Q: What does DFT-PBEsol give for Fr2KYCl6 (space group Fm-3m)?
A: The cell volume per atom is 34.3 Å3/atom.

Task: estimate the PET-MAD-S 1.6 (machine-learned potential) result for Al3GaAsSb3 (space group Pmm2).
Answer: cell volume per atom 27.7 Å3/atom

Task: estimate the vdW-DF3-opt2 result for hexagonal ZrNi6Si4 (space group P-6m2).
Answer: cell volume per atom 12.2 Å3/atom

Task: estimate the r2SCAN+D3(BJ) result for Fr2Ga2P2O (space group C2/m).
Answer: cell volume per atom 25.5 Å3/atom

Task: estimate the PET-OMat-S (machine-learned potential) result for tetragonal AlBN2 (space group P-4m2) (uniaxial [100] strain of -3%).
Answer: cell volume per atom 8.0 Å3/atom

Task: estimate the DFT-r2SCAN result for trigonal CaMn2Bi2 (space group P-3m1) (remark: not the ground state).
Answer: cell volume per atom 29.0 Å3/atom

Q: What does DFT-PBEsol give for TaNb7 (space group P4/mmm)?
A: The cell volume per atom is 17.5 Å3/atom.

Task: estimate the AM05 result for trigonal MgZn2S3 (space group P3m1).
Answer: cell volume per atom 20.5 Å3/atom